## AuCu3-type Pd₃Y
r2SCAN meta-GGA results
average DOS within approximately ±0.4 eV of the Fermi level: 0.487 states/eV per atom